compound & space group & functional & copper 3d occupation number per atom & band center ε_3d − E$_{VBM}$ of occupied Cu states [eV] & fluorine 2p occupation number per atom & band center ε_2p − E$_{VBM}$ of occupied F states [eV] \\
\hline
SrCuF4 & Cmc21 & r²SCAN+U & 9.1 & -2.92 & 5.8 & -2.90 \\